Relaxed structures from a DFT study of a free-standing (100) film of 8 cation layers cut from tetragonal (P42/nmc) Hf0.5Zr0.5O2; indexed on a 3.6 × 3.6 × 5.2 Å cell, Hf and Zr in alternate planes, with 3 × (O added as a peroxide) on each face per 37 Å² cell

They can include metastable forms, forms that only their symmetry keeps from distorting, and reference structures, such as a clean host or a free molecule. Many lattices were held, and may come from another functional. Learned potentials proposed many of the starting structures, and made any amorphous part.

A film (8 Hf, 38 O and 8 Zr atoms), relaxed in r2SCAN+rVV10:
54
Lattice="5.1805 0 0 0 7.1601 0 0 0 29.4" pbc="T T F"
O 1.232 2.455 7.013
O 1.453 5.998 7.298
O 3.955 4.525 7.555
O 1.087 1.597 8.202
Zr 2.427 3.413 8.344
O 4.017 5.703 8.396
O 3.649 1.693 8.47
Hf 2.461 0.019 8.597
O 1.407 5.257 8.573
Hf 4.947 1.804 10.019
O 1.084 3.421 10.137
O 1.074 0.154 10.172
O 3.685 3.67 10.182
Zr 5.098 5.324 10.233
O 3.686 7.064 10.299
O 1.512 5.345 11.844
O 4.168 1.828 11.928
Hf 2.619 3.582 11.995
Zr 2.551 0.01 12.06
O 4.105 5.322 12.079
O 1.621 1.817 12.211
O 3.654 0.039 13.815
Zr 0.014 1.814 13.765
O 3.625 3.531 13.794
O 1.056 3.646 13.847
Hf 5.153 5.35 13.829
O 1.038 7.088 13.75
Hf 2.616 0.018 15.573
O 1.533 1.723 15.554
O 4.145 1.838 15.607
Zr 2.575 3.554 15.636
O 4.114 5.33 15.586
O 1.55 5.441 15.65
O 0.968 3.552 17.19
O 3.665 0.047 17.322
Zr 0.038 5.358 17.341
Hf 5.151 1.787 17.405
O 3.601 3.541 17.473
O 1.077 0.024 17.556
O 4.083 5.465 19.102
Zr 2.672 0.045 19.168
O 4.085 1.699 19.219
O 1.515 5.214 19.228
O 1.506 1.947 19.263
Hf 2.823 3.565 19.382
O 1.185 0.112 20.83
Hf 0.129 5.35 20.804
O 4.122 3.676 20.931
O 3.755 6.827 21.005
Zr 0.163 1.956 21.055
O 1.502 3.77 21.198
O 3.818 0.844 21.848
O 1.14 6.528 22.103
O 1.358 2.912 22.387

A film (8 Hf, 38 O and 8 Zr atoms), relaxed in r2SCAN+rVV10:
54
Lattice="5.1805 0 0 0 7.1601 0 0 0 29" pbc="T T F"
O 3.675 4.623 7.01
O 3.629 0.912 7.131
O 1.051 2.58 7.071
O 1.034 1.585 8.136
O 3.607 1.896 8.217
Zr 2.313 3.691 8.212
O 3.738 5.456 8.221
O 1.19 5.459 8.282
Hf 2.352 7.108 8.375
Hf 4.912 1.82 9.872
O 0.896 3.508 9.994
O 3.515 3.541 9.995
Zr 5.104 5.382 9.973
O 3.579 7.101 9.983
O 0.97 0.129 10.09
O 1.459 5.346 11.695
O 4.124 1.737 11.767
Hf 2.547 3.598 11.832
O 4.044 5.364 11.824
Zr 2.516 0.021 11.867
O 1.567 1.835 11.979
O 1.011 7.1 13.535
O 3.616 0.022 13.633
Zr 0 1.799 13.569
O 3.621 3.545 13.575
Hf 5.121 5.365 13.56
O 1.033 3.647 13.651
O 1.548 1.726 15.345
Hf 2.639 0.008 15.435
O 4.141 1.828 15.42
Zr 2.582 3.574 15.427
O 4.146 5.348 15.363
O 1.569 5.433 15.461
O 1.014 3.537 17.017
Zr 0.065 5.351 17.129
O 3.717 0.007 17.17
Hf 0.033 1.775 17.164
O 3.638 3.634 17.23
O 1.121 0.027 17.301
O 1.608 5.244 18.905
O 4.238 1.824 19
O 1.677 1.867 19
O 4.179 5.435 19.012
Zr 2.656 7.154 19.021
Hf 2.843 3.553 19.122
Hf 0.226 5.425 20.62
O 1.388 7.075 20.711
Zr 0.261 1.68 20.783
O 4.151 3.476 20.774
O 4.019 7.075 20.779
O 1.544 3.789 20.86
O 1.526 2.791 21.921
O 4.13 4.458 21.861
O 4.084 0.748 21.99

A film (8 Hf, 38 O and 8 Zr atoms), relaxed in r2SCAN+rVV10:
54
Lattice="5.1805 0 0 0 7.1601 0 0 0 30.4" pbc="T T F"
O 2.684 2.298 7.009
O 2.504 5.408 7.865
O 2.029 1.522 8.092
O 5.016 4.515 8.443
O 5.033 5.988 8.437
Zr 3.084 3.295 8.712
Hf 3.224 7.156 8.934
O 4.41 1.694 9.061
O 2.42 5.242 9.338
O 1.756 3.081 10.36
Zr 0.416 5.233 10.37
O 1.78 0.257 10.502
O 4.322 6.869 10.716
Hf 0.284 1.692 10.81
O 4.329 3.637 10.824
O 1.678 5.176 11.97
O 4.043 1.616 12.32
Hf 2.886 3.529 12.312
Zr 2.821 7.01 12.443
O 1.446 1.927 12.666
O 4.047 5.379 12.754
O 1.438 6.807 14.035
O 3.829 3.357 14.16
Zr 0.061 1.867 14.277
O 3.992 0.148 14.428
Hf 5.162 5.373 14.45
O 1.223 3.778 14.506
O 1.371 1.589 15.893
O 3.782 5.219 15.973
Hf 2.611 7.154 15.951
Zr 2.532 3.501 16.123
O 3.945 2.011 16.241
O 1.155 5.718 16.366
O 3.726 7.149 17.647
O 1.147 3.438 17.734
Zr 4.952 5.517 17.956
Hf 4.887 1.838 18.088
O 3.73 3.752 18.08
O 0.915 0.191 18.43
O 3.445 1.731 19.576
Hf 2.309 3.675 19.59
O 3.45 5.658 19.684
O 0.812 5.11 19.897
Zr 2.177 0.136 20.03
O 0.838 2.286 20.041
O 0.173 0.125 21.062
O 3.364 3.673 21.339
Hf 4.549 5.372 21.466
Zr 4.69 2.073 21.688
O 2.758 0.853 21.957
O 2.74 6.54 21.962
O 0.564 3.846 22.308
O 0.089 7.12 22.535
O 5.091 3.07 23.391

A film (8 Hf, 38 O and 8 Zr atoms), relaxed in r2SCAN+rVV10:
54
Lattice="5.1805 0 0 0 7.1601 0 0 0 31" pbc="T T F"
O 2.497 4.435 7.003
O 3.03 1.362 7.836
O 3.379 5.139 7.969
O 0.47 2.224 8.43
O 0.533 0.752 8.481
Zr 2.309 3.469 8.757
Hf 2.381 6.776 8.918
O 1.143 5.163 9.198
O 3.087 1.581 9.303
O 3.955 6.559 10.128
Hf 5.019 1.459 10.338
O 3.687 3.726 10.505
O 1.121 3.06 10.802
O 1.254 0.007 10.95
Zr 0.035 5.092 10.879
O 3.677 1.431 11.885
Hf 2.671 3.326 12.308
O 1.324 5.001 12.555
O 3.881 5.511 12.581
Zr 2.45 7.079 12.7
O 1.525 1.848 13.184
O 4.098 3.286 13.793
Hf 5.021 5.24 14.282
O 3.865 0.247 14.432
O 1.267 6.803 14.466
Zr 0.113 1.807 14.656
O 1.047 3.786 15.094
O 3.647 5.185 15.749
Hf 2.709 7.143 16.165
O 1.272 1.529 16.411
O 3.847 2.122 16.368
Zr 2.429 3.7 16.573
O 1.525 5.7 17.051
O 4.099 7.093 17.637
Hf 4.995 1.864 18.125
O 1.262 3.441 18.296
O 3.891 3.954 18.276
Zr 0.085 5.602 18.504
O 1.007 0.397 18.992
O 3.66 1.816 19.683
Hf 2.639 3.783 19.989
O 3.729 5.84 20.073
O 1.121 5.234 20.374
Zr 2.402 0.378 20.495
O 1.374 2.436 20.822
O 0.45 0.284 21.546
O 3.803 3.753 21.665
Hf 4.847 5.54 21.906
Zr 5.127 2.253 22.284
O 3.169 1.049 22.372
O 3.102 6.739 22.384
O 0.437 0.101 23.023
O 0.812 4.138 22.974
O 0.232 3.238 23.997

A film (8 Hf, 38 O and 8 Zr atoms), relaxed in r2SCAN+rVV10:
54
Lattice="5.1805 0 0 0 7.1601 0 0 0 29.7" pbc="T T F"
O 1.305 1.086 6.988
O 1.374 4.727 7.303
O 3.903 6.244 7.501
O 1.106 1.938 8.187
Hf 2.438 0.177 8.399
O 3.987 5.09 8.378
O 3.659 1.873 8.482
Zr 2.472 3.571 8.543
O 1.372 5.513 8.54
Hf 4.965 1.782 10.014
O 1.111 0.172 10.142
O 1.096 3.413 10.168
Zr 5.103 5.395 10.233
O 3.72 7.063 10.171
O 3.698 3.699 10.284
O 1.531 5.38 11.79
O 4.158 1.795 11.907
Zr 2.61 0.005 11.978
Hf 2.56 3.575 12.036
O 4.109 5.394 12.093
O 1.609 1.779 12.233
O 1.042 3.689 13.712
O 3.631 0.086 13.772
Zr 0.001 1.763 13.767
O 3.664 3.522 13.814
Hf 5.124 5.406 13.861
O 1.077 7.075 13.864
O 1.492 1.857 15.48
Zr 2.55 3.571 15.523
Hf 2.553 0.022 15.622
O 4.086 1.648 15.643
O 4.043 5.52 15.582
O 1.474 5.299 15.671
O 0.957 0.048 17.085
O 3.7 3.597 17.234
Hf 5.107 1.773 17.426
Zr 5.174 5.405 17.394
O 1.07 3.53 17.486
O 3.652 7.15 17.605
Hf 2.553 3.586 18.984
O 1.464 5.51 19.03
O 1.455 1.608 19.08
O 4.075 2.11 19.332
O 4.062 5.04 19.351
Zr 2.72 7.111 19.456
O 4.756 7.132 20.43
O 1.538 3.575 20.754
Zr 0.332 1.903 20.918
Hf 0.244 5.192 21.002
O 2.159 0.683 21.386
O 2.141 6.37 21.386
O 4.285 3.496 21.602
O 4.809 0.044 21.908
O 5.029 4.155 22.712

A film (8 Hf, 38 O and 8 Zr atoms), relaxed in r2SCAN+rVV10:
54
Lattice="5.1805 0 0 0 7.1601 0 0 0 29.4" pbc="T T F"
O 1.322 1.057 6.999
O 1.342 4.68 7.315
O 3.888 6.203 7.51
O 1.094 1.879 8.213
Hf 2.433 0.136 8.424
O 3.956 5.059 8.403
O 3.646 1.848 8.502
O 1.339 5.492 8.534
Zr 2.442 3.533 8.56
Hf 4.949 1.749 10.036
O 1.048 3.407 10.144
O 1.095 0.118 10.188
Zr 5.087 5.367 10.237
O 3.693 7.039 10.177
O 3.673 3.657 10.317
O 4.162 1.719 11.938
O 1.497 5.317 11.86
Zr 2.582 7.149 12.009
Hf 2.579 3.567 12.073
O 4.091 5.41 12.093
O 1.613 1.798 12.207
O 3.662 0.043 13.836
Zr 0.019 1.77 13.773
O 3.652 3.525 13.791
Hf 5.162 5.349 13.828
O 1.063 7.072 13.75
O 1.067 3.63 13.853
Hf 2.623 0.004 15.573
O 1.537 1.707 15.562
O 4.15 1.845 15.618
O 4.123 5.311 15.591
Zr 2.583 3.541 15.655
O 1.557 5.429 15.661
O 0.979 3.539 17.196
O 3.672 0.038 17.325
Zr 0.044 5.346 17.349
Hf 5.157 1.774 17.417
O 3.61 3.536 17.487
O 1.08 0.011 17.575
O 4.09 5.458 19.113
Zr 2.679 0.034 19.175
O 4.09 1.688 19.229
O 1.522 5.2 19.24
O 1.511 1.939 19.274
Hf 2.829 3.554 19.397
O 1.192 0.102 20.837
Hf 0.136 5.341 20.815
O 4.13 3.666 20.943
O 3.761 6.818 21.015
Zr 0.17 1.945 21.068
O 1.509 3.761 21.213
O 3.823 0.834 21.858
O 1.147 6.522 22.112
O 1.364 2.901 22.401

A film (8 Hf, 38 O and 8 Zr atoms), relaxed in r2SCAN+rVV10:
54
Lattice="5.1805 0 0 0 7.1601 0 0 0 30.1" pbc="T T F"
O 2.532 1.175 7.006
O 2.918 5.243 7.771
O 3.428 1.687 8.08
O 0.395 4.549 8.345
O 0.38 6.022 8.303
Hf 2.249 0.06 8.723
Zr 2.275 3.352 8.759
O 1.01 1.746 9.001
O 2.995 5.305 9.248
O 3.701 3.129 10.26
Zr 5.011 5.289 10.256
O 3.662 0.246 10.43
O 1.101 6.897 10.597
Hf 5.142 1.69 10.716
O 1.169 3.708 10.693
O 3.877 5.173 11.979
O 1.394 1.652 12.192
Hf 2.549 3.557 12.308
Zr 2.585 7.075 12.3
O 3.95 1.928 12.526
O 1.445 5.409 12.669
O 3.935 6.939 13.924
O 1.294 3.377 13.998
Zr 0.014 1.761 14.198
Hf 0.048 5.356 14.151
O 1.334 0.163 14.303
O 3.867 3.795 14.268
O 3.913 1.596 15.831
O 1.268 5.229 15.803
Zr 2.582 3.629 15.896
Hf 2.547 0.038 15.961
O 1.305 2.013 16.106
O 3.849 5.615 16.167
O 1.137 7.143 17.43
O 3.816 3.465 17.574
Hf 0.039 1.834 17.789
Zr 0.004 5.473 17.802
O 1.189 3.736 17.912
O 3.881 0.218 18.114
O 1.419 1.68 19.408
Hf 2.626 3.7 19.384
O 1.489 5.655 19.503
O 4.107 5.145 19.67
Zr 2.759 0.102 19.847
O 4.067 2.259 19.839
O 4.773 0.085 20.854
O 1.578 3.645 21.098
Zr 0.313 2.038 21.341
Hf 0.339 5.33 21.378
O 2.192 0.842 21.758
O 2.207 6.529 21.8
O 4.341 3.703 22.02
O 4.85 0.148 22.33
O 0.056 4.214 23.094

A film (8 Hf, 38 O and 8 Zr atoms), relaxed in r2SCAN+rVV10:
54
Lattice="5.1805 0 0 0 7.1601 0 0 0 30.5" pbc="T T F"
O 2.491 1.197 6.991
O 3.449 4.688 7.195
O 3.761 1.174 7.771
O 0.867 5.693 8.103
Zr 2.802 3.037 8.242
O 0.964 4.272 8.438
O 3.431 5.195 8.585
Hf 2.361 7.056 8.735
O 1.495 1.707 9.262
O 4.094 2.976 9.752
Zr 5.038 5.036 10.092
O 3.873 0.058 10.27
O 1.281 6.598 10.527
Hf 0.117 1.619 10.716
O 0.955 3.612 11.178
O 3.573 4.943 11.551
Zr 2.761 6.91 12.125
O 3.85 1.923 12.319
O 1.323 1.354 12.409
Hf 2.437 3.533 12.553
O 1.661 5.484 13.141
O 4.255 6.803 13.503
Zr 5.039 1.671 14.066
O 3.934 3.842 14.217
O 1.297 3.244 14.327
Hf 0.183 5.398 14.523
O 0.992 0.223 15.044
O 3.564 1.544 15.44
Zr 2.769 3.567 15.979
O 3.884 5.731 16.165
O 1.341 5.135 16.274
Hf 2.444 0.137 16.432
O 1.648 2.123 16.987
O 4.269 3.441 17.349
Zr 5.033 5.43 17.946
O 3.919 0.464 18.082
O 1.265 7.056 18.17
Hf 0.176 2.054 18.385
O 1.005 3.979 18.934
O 3.537 5.311 19.308
Zr 2.706 0.193 19.777
O 3.867 2.379 19.973
O 1.277 1.757 20.231
Hf 2.445 3.924 20.397
O 1.497 5.947 20.71
O 4.11 0.069 21.219
Zr 4.947 1.896 21.798
O 0.874 3.766 21.911
O 3.578 4.709 22.021
Hf 0.211 5.901 22.215
O 3.485 3.3 22.404
O 1.186 0.571 22.724
O 0.898 4.302 23.298
O 5.101 0.502 23.509

A film (8 Hf, 38 O and 8 Zr atoms), relaxed in r2SCAN+rVV10:
54
Lattice="5.1805 0 0 0 7.1601 0 0 0 29.8" pbc="T T F"
O 1.313 1.084 7.017
O 1.372 4.718 7.332
O 3.904 6.239 7.529
O 1.109 1.929 8.219
Hf 2.439 0.17 8.43
O 3.986 5.085 8.406
O 3.661 1.867 8.517
Zr 2.472 3.564 8.572
O 1.371 5.507 8.567
Hf 4.968 1.776 10.048
O 1.11 0.161 10.173
O 1.095 3.411 10.196
O 3.719 7.056 10.201
O 3.697 3.696 10.313
Zr 5.101 5.39 10.259
O 1.521 5.372 11.833
O 4.155 1.789 11.935
Zr 2.609 0.001 12.011
Hf 2.562 3.566 12.066
O 4.101 5.389 12.12
O 1.604 1.774 12.253
O 1.052 3.679 13.747
O 3.638 0.092 13.801
Zr 0.005 1.755 13.802
O 3.672 3.508 13.837
Hf 5.141 5.396 13.867
O 1.085 7.069 13.888
O 1.514 1.846 15.5
Zr 2.566 3.562 15.553
O 4.06 5.508 15.589
Hf 2.569 0.016 15.652
O 4.104 1.646 15.684
O 1.49 5.296 15.7
O 0.97 0.042 17.113
O 3.71 3.608 17.265
Zr 0.001 5.397 17.39
Hf 5.132 1.77 17.472
O 1.081 3.531 17.505
O 3.665 7.109 17.625
Hf 2.561 3.545 19.013
O 1.484 1.625 19.083
O 1.469 5.515 19.061
O 4.075 2.081 19.339
O 4.092 4.999 19.402
Zr 2.729 0.018 19.472
O 4.753 0.011 20.465
O 1.556 3.581 20.796
Hf 0.334 5.227 20.889
Zr 0.26 1.935 21.074
O 2.161 0.719 21.431
O 2.152 6.408 21.368
O 4.331 3.654 21.688
O 4.807 6.98 21.936
O 5.019 2.922 22.783

A film (8 Hf, 38 O and 8 Zr atoms), relaxed in r2SCAN+rVV10:
54
Lattice="5.1805 0 0 0 7.1601 0 0 0 30" pbc="T T F"
O 1.442 2.595 6.993
O 3.966 4.703 7.541
O 1.415 6.128 7.476
O 1.2 1.784 8.21
Zr 2.53 3.537 8.418
O 4.052 5.837 8.444
O 3.737 1.796 8.593
Hf 2.531 0.142 8.681
O 1.437 5.35 8.73
Hf 5.023 1.94 10.128
O 1.219 0.389 10.23
O 3.868 3.845 10.18
O 1.302 3.415 10.328
Zr 5.126 5.455 10.339
O 3.835 7.139 10.44
O 1.577 5.528 11.691
O 4.052 2.059 11.945
Zr 2.606 0.079 12.142
Hf 2.578 3.673 12.054
O 4.067 5.27 12.291
O 1.534 1.804 12.425
O 1.246 3.903 13.692
O 3.841 0.223 13.823
Zr 0.014 1.865 13.822
O 1.238 6.962 13.988
Hf 5.047 5.399 14.098
O 3.844 3.462 14.157
O 1.206 1.957 15.505
Hf 2.416 0.035 15.689
Zr 2.494 3.554 15.743
O 3.758 5.604 15.701
O 1.148 5.152 15.885
O 3.711 1.57 16.083
O 1.079 0.072 17.211
O 3.734 3.712 17.422
Zr 5.126 5.347 17.618
Hf 5.073 1.687 17.665
O 1.126 3.395 17.7
O 3.893 6.988 18.048
Hf 2.526 3.456 19.22
O 1.344 5.481 19.231
O 1.396 1.508 19.338
O 4.016 2.037 19.509
O 3.978 4.886 19.708
Zr 2.675 7.081 19.695
O 4.674 7.092 20.713
O 1.499 3.53 20.957
Hf 0.247 5.146 21.128
Zr 0.234 1.845 21.273
O 2.093 6.305 21.582
O 2.121 0.614 21.658
O 4.315 3.526 21.957
O 4.752 6.906 22.182
O 5.124 2.854 23.007
